Computed values

At the ωB97M-V/C-PCM//B3LYP-D4 level, the Si–Si bond-breaking reaction between liquid water and an edge SiHF-Si unit of the H-saturated Si10 cage representing a silicon (100) facet (associative pathway in pure water, 3 extra explicit H2O) (remark: this method missed its lab check) shows a ΔG of the product complex vs. separated reactants (25 °C) of -58.5 kJ mol⁻¹.

At the ωB97M-V/SMD//B3LYP-D4 level, the aqueous oxidation of the Ge-Si bond of Ge(GeH3)(SiH3)(OH)-SiH3 (a cluster model of SiGe) by HO2⁻ (3 further explicit waters, etchant at 1 mol/L, multistep oxidation) (remark: this method missed its lab check) shows a ΔG of the product complex vs. separated reactants (25 °C) of -445.1 kJ mol⁻¹.

At the LC-ωPBE-D3(BJ)/SMD//B3LYP-D4 level, the aqueous cleavage of the In-P bond of In(OH)2(H2O)-PH2 (a cluster model of InP) by HF2⁻ (3 further explicit waters, etchant at 1 mol/L, a path on which the metal first binds the new group) (remark: this method missed its lab check; includes the metal's uptake of water; the metal may hold too few waters) shows a ΔG of the product complex vs. separated reactants (25 °C) of -2.2 kJ mol⁻¹.

According to ωB97M-V/C-PCM//B3LYP-D4, Ge-Si bond breaking by HF₂⁻(aq) in SiGe modeled as a Ge(SiH₃)(OH)₂-SiH₃ cluster (microsolvated by 3 extra waters, 1 mol/L etchant, associative route) (remark: this method missed its lab check) has a ΔG of the product complex vs. separated reactants (25 °C) of -34.5 kJ mol⁻¹.

According to ωB97M-V/C-PCM//B3LYP-D4, the aqueous cleavage of the Si-O bond of Si(OH)2F-OSi(OH)3 (a cluster model of SiO2) by HF with H3O⁺ (3 further explicit waters, etchant at 1 mol/L, its parts already together, associative path) (remark: this method missed its lab check) has a ΔG of the product complex vs. separated reactants (25 °C) of 20.2 kJ mol⁻¹.

At the PBE0-D3(BJ)/SMD//B3LYP-D4 level, F⁻-mediated splitting of SiH(GeH₃)F-GeH₃ (SiGe model cluster) at its Si–Ge bond under aqueous conditions (microsolvated by 3 extra waters, 1 mol/L etchant, associative route) (remark: this method missed its lab check) shows a ΔG of the product complex vs. separated reactants (25 °C) of -59.7 kJ mol⁻¹.

At the ωB97M-V/C-PCM//B3LYP-D4 level, Si–O bond scission in Si(OSiH₃)(OH)F-OSiH₃, a molecular model of SiO₂, via acidic hydrolysis with H₃O⁺ in water (microsolvated by 3 extra waters, 1 mol/L etchant, associative route) (remark: this method missed its lab check; probably too high, as the hydronium must stay beside the bond) shows a ΔG of the product complex vs. separated reactants (25 °C) of 59.8 kJ mol⁻¹.

According to r2SCAN-D4/SMD//B3LYP-D4, the breaking of the Ti-O bond in a cluster model of TiO₂, TiF₃-OTi(OH)₃, on reaction with HCl in the aqueous phase (3 additional explicit water molecules, 1 M preassociated etchant, incoming ligand binds to the metal first) (remark: this method missed its lab check; includes the metal's uptake of water; the metal may hold too few waters; forms with a further bridge, which can be much lower, were left out) has a ΔG of the product complex vs. separated reactants (25 °C) of -13.3 kJ mol⁻¹.

At the ωB97M-V/C-PCM//B3LYP-D4 level, the aqueous cleavage of the Si-Si bond of SiH2F-SiH3 (a cluster model of silicon) by F⁻ (3 further explicit waters, etchant at 1 mol/L, associative path) (remark: this method missed its lab check) shows a ΔG of the product complex vs. separated reactants (25 °C) of -113.7 kJ mol⁻¹.

According to LC-ωPBE-D3(BJ)/SMD//B3LYP-D4, the acid hydrolysis of the Si–C bond in Si(OH)₃-CH₂SiH₃ (a cluster model of SiC or SiCO) by H₃O⁺ in aqueous solution (with 3 extra water molecules treated explicitly, 1 mol L⁻¹ etchant, via a dissociative pathway) (remark: this method missed its lab check; probably too high, as the hydronium must stay beside the bond) has a ΔG of the product complex vs. separated reactants (25 °C) of -30.6 kJ mol⁻¹.

At the r2SCAN-D4/SMD//B3LYP-D4 level, the breaking of the silicon-silicon bond in Si(OH)₃-SiH₃ (a molecular model of silicon) by the F⁻ ion in water (no further explicit waters, etchant at 1 mol/L, associative path) (remark: this method missed its lab check; with so few waters the separated reactants lie too high, so the etchant seems too reactive) shows a ΔG of the product complex vs. separated reactants (25 °C) of -143.5 kJ mol⁻¹.

According to LC-ωPBE-D3(BJ)/SMD//B3LYP-D4, Si-Ge bond breaking by OH⁻(aq) in SiGe modeled as a Si(GeH₃)₂(OH)-GeH₃ cluster (microsolvated by 3 extra waters, 1 mol/L etchant, associative route) (remark: this method missed its lab check) has a ΔG of the product complex vs. separated reactants (25 °C) of -70.9 kJ mol⁻¹.